First-principles data

formula, space group, system, method, remark, result
SiGe₅N₈, No. 6, "neutral point defect Va_Ge (site 1 of 5), 28-atom supercell", rSCAN, -, total spin moment per cell 4 μ_B; largest atomic spin magnetic moment 0.787 μ_B
GaAlNP, No. 156, "neutral point defect Va_N (next to 4 Al), biaxially strained by -1% in the (0001) plane (ordered-cell indices), supercell of 32 atoms", PBE0, doubtful, total spin moment per cell 0.500 μ_B; largest atomic spin magnetic moment 0.060 μ_B
LiF, -, "point defect Zn_Li, 1 of 27 replaced", WC, "doubtful: a missing or small moment may come from starting with too little spin, or none", total spin moment per cell 0.000 μ_B; largest atomic spin magnetic moment 0.000 μ_B
K2GeAs2, C2/c, "Sn substituting for As, 1 in 12", HSE06@PBE, -, total spin moment per cell 1 μ_B; largest atomic spin magnetic moment 0.172 μ_B
ScGaZnO₄, No. 160, "point defect Cd_Sc, 1 of 4 replaced", LDA, -, total spin moment per cell 1 μ_B; largest atomic spin magnetic moment 0.142 μ_B
LiGaSe₂, No. 160, "neutral point defect Va_Li, 28-atom supercell", PBE, -, total spin moment per cell 0.973 μ_B; largest atomic spin magnetic moment 0.110 μ_B
SbSeI, P21/c, "neutral Se-on-I antisite, 36-atom cell", PBE+D3(BJ), "doubtful: the moment doesn't fit the electron count, so bands are partly filled on this k-mesh", total spin moment per cell 0.507 μ_B; largest atomic spin magnetic moment 0.132 μ_B
Ga₆P₅As, No. 156, "neutral point defect Va_P (site 2 of 5), 36-atom supercell", PBE, "doubtful: the moment doesn't fit the electron count, so bands are partly filled on this k-mesh", total spin moment per cell 0.528 μ_B; largest atomic spin magnetic moment 0.043 μ_B
HfNbCrN₃, No. 156, "point defect S_N (next to 3 Hf and 3 Nb), 1 of 12 replaced", HSE06, "doubtful: the cells may differ in a second way, such as a distortion that only some of them made, so their differences needn't come from the stated change", total spin moment per cell 8.792 μ_B; largest atomic spin magnetic moment 2.429 μ_B
InGa₂AlO₆, No. 8, "point defect Zn_Ga (4-fold site), 1 of 8 replaced", PBEsol, -, total spin moment per cell 0.999 μ_B; largest atomic spin magnetic moment 0.191 μ_B
GaVTe₄, No. 10, "neutral point defect Va_Te (next to 2 Ga and 1 V), 24-atom supercell", HSEsol, -, total spin moment per cell 0.159 μ_B; largest atomic spin magnetic moment 1.891 μ_B
naquite (FeSi), -, "point defect P_Si, 6.25% P-doped", PBEsol, -, total spin moment per cell 1 μ_B; largest atomic spin magnetic moment 0.091 μ_B
HfZrO₄, No. 4, "neutral point defect Va_Hf, 24-atom supercell", PBEsol, -, total spin moment per cell 3.997 μ_B; largest atomic spin magnetic moment 0.627 μ_B
NiFe, No. 187, "neutral point defect Ni_Fe, 36-atom supercell", rSCAN, doubtful, total spin moment per cell 58.45 μ_B
In₃P₂As, No. 21, "neutral point defect Va_P (site 1 of 3), 24-atom supercell", PBE, "doubtful: the moment doesn't fit the electron count, so bands are partly filled on this k-mesh", total spin moment per cell 0.540 μ_B; largest atomic spin magnetic moment 0.040 μ_B
Ge₃Si₃N₈, No. 159, "neutral point defect Hᵢ, 28-atom supercell", revPBE, doubtful, total spin moment per cell 0.244 μ_B; largest atomic spin magnetic moment 0.007 μ_B
Cu₂AlGaSe₄, No. 82, "point defect Sb_Se, 1 of 16 replaced", r2SCAN, doubtful, total spin moment per cell 0.137 μ_B; largest atomic spin magnetic moment 0.025 μ_B
LaSO, Cmce, "N substituting for S, 25% N", LDA, "doubtful: the moment doesn't fit the electron count, so bands are partly filled on this k-mesh", total spin moment per cell 0.851 μ_B; largest atomic spin magnetic moment 0.292 μ_B
Pb₂CO₃Br₂, No. 127, "point defect Te_Br (13-fold site), 1 of 8 replaced", LDA, "doubtful: the moment doesn't fit the electron count, so bands are partly filled on this k-mesh", total spin moment per cell 0.753 μ_B; largest atomic spin magnetic moment 0.214 μ_B
GaBP₂, No. 160, "neutral point defect Cuᵢ, biaxially strained by +1% in the (0001) plane ({111} in cubic notation), cell of 28 atoms", LDA, doubtful, total spin moment per cell 0.004 μ_B; largest atomic spin magnetic moment 0.001 μ_B
Ga5As3Sb2, Cm, "neutral Ga vacancy (site 5 of 5), 30-atom cell", PBEsol, "doubtful: the moment doesn't fit the electron count, so bands are partly filled on this k-mesh", total spin moment per cell 0.532 μ_B; largest atomic spin magnetic moment 0.053 μ_B
InN, -, "point defect Eu_In, 25% Eu-doped", LDA, -, total spin moment per cell 6 μ_B; largest atomic spin magnetic moment 6.559 μ_B
ScInSi₂O₇, No. 5, "point defect Zn_In, 1 of 4 replaced", r2SCAN, -, total spin moment per cell 1 μ_B; largest atomic spin magnetic moment 0.140 μ_B
ScBi₂AlO₆, No. 146, "neutral point defect Va_Al, 40-atom supercell", vdW-DF-cx, "doubtful: the moment doesn't fit the electron count, so bands are partly filled on this k-mesh", total spin moment per cell 0.802 μ_B; largest atomic spin magnetic moment 0.040 μ_B
MoSe₂, No. 194, "point defect Fe_Mo, biaxial ε∥ = -3% on (0001), doping level 1/8", LDA+U, doubtful, total spin moment per cell 2.001 μ_B
RuAsP, No. 31, "point defect Re_Ru, 1 of 8 replaced", PBEsol, "doubtful: the moment doesn't fit the electron count, so bands are partly filled on this k-mesh", total spin moment per cell 0.590 μ_B; largest atomic spin magnetic moment 0.221 μ_B
YSc5In2N8, R3m, "Si substituting for N (site 7 of 8), 1 in 24", optB88-vdW, "doubtful: the moment doesn't fit the electron count, so bands are partly filled on this k-mesh", total spin moment per cell 0.882 μ_B; largest atomic spin magnetic moment 0.235 μ_B
ScAlN₂, No. 65, "neutral point defect Va_Al, biaxially strained by +1.6% in the (110) plane ({100} in cubic notation), cell of 32 atoms", r²SCAN+rVV10, doubtful, total spin moment per cell 0.992 μ_B
SnSiO₄, No. 65, "neutral point defect Va_Si, 24-atom supercell", PBEsol, -, total spin moment per cell 3.969 μ_B; largest atomic spin magnetic moment 0.488 μ_B
Ni₆GeSi, No. 123, "neutral point defect Va_Si, 32-atom supercell", PBE, -, total spin moment per cell 3.683 μ_B; largest atomic spin magnetic moment 0.221 μ_B
B2 ScRh, No. 221, "neutral point defect Rh_Sc, 32-atom supercell", LDA, "doubtful: the moment doesn't fit the electron count, so bands are partly filled on this k-mesh", total spin moment per cell 1.079 μ_B; largest atomic spin magnetic moment 0.253 μ_B
HT-LiCoO₂, -, "point defect Pb_Co, biaxial ε∥ = +2% on (0001), doping level 1/13", PBE, "doubtful: the moment doesn't fit the electron count, so bands are partly filled on this k-mesh", total spin moment per cell 0.859 μ_B; largest atomic spin magnetic moment 0.103 μ_B